DFT-LDA gives rhombohedral AsCd2I in R-3m, #166 a calculated E_gap of 0.00 eV. DFT (PBEsol) predicts that LiCaZn2 in F-43m has an enthalpy of formation of -0.12 eV per atom. DFT (PBEsol) gives monoclinic As3Ga6P2Sb in Cm, #8 (sheared by +4.5% between the [100] and [010] axes) a strain energy of 5.216 meV atom⁻¹ and a shear stress of 1.630 GPa. r2SCAN meta-GGA predicts that trigonal C2SiZr in P3m1, #156 (remark: doubtful) has a mh* (harmonic average over directions) of 1.182 mₑ. GLLB-SC predicts that trigonal ordered MoS1.5Te0.5 in P3m1, #156 has a mh* (harmonic average over directions) of 1.126 mₑ. DFT (PBEsol) predicts that hexagonal ordered Si0.5Sn0.5 in P-6m2, #187 has a volume of 26.8 Å³ per atom. PBE+D4 gives trigonal ordered CuIn0.5Ga0.5O2 in P-3m1, #164 (+1.2% biaxial strain parallel to (0001)) a strain energy of 2.097 meV atom⁻¹ and a mean in-plane stress σ∥ (positive = tensile) of 2.466 GPa. DFT (PBE) gives rhombohedral ordered Cd0.5Zn0.5Te in R3m, #160 (-2.4% biaxial strain parallel to (0001)) a volume of 31.8 Å³ per atom. r2SCAN meta-GGA predicts that orthorhombic BTO (BaTiO3) in Amm2, #38 (remark: doubtful) has a mh* (harmonic average over directions) of 1.206 mₑ. LAK predicts that a 2D slab of BiS3Sb3Te3 (biaxial strain ε∥ = +6%) (remark: doubtful) has an ionisation energy of 5.17 eV. SevenNet-0 (machine-learned potential) predicts that LaYAl2O6 in Imm2 (-4.5% uniaxial strain along [001]) has a volume of 10.6 Å³ per atom. DFT (PBE) predicts that phenacite-type germanium(IV) nitride (-0.5% biaxial strain parallel to (0001)) has a calculated minimum direct band gap of 2.277 eV. HSE03 predicts that hexagonal AlHf4N3 in P63/mmc, #194 has a calculated E_gap of 0.00 eV. WC gives HfZrCSe in R3m (+2.4% biaxial strain in the (0001) plane, other dimensions held) a strain energy of 21.64 meV atom⁻¹ and a mean in-plane stress σ∥ (positive = tensile) of 8.493 GPa. PBE+U gives cubic BiCo7O12 in Im-3, #204 a magnetic moment per atom of 0.10 Bohr magnetons per atom. MACE-MPA-0 (machine-learned potential) gives tetragonal ordered Mg0.2Zn0.8S in I-4m2, #119 an incompressibility of 68 GPa.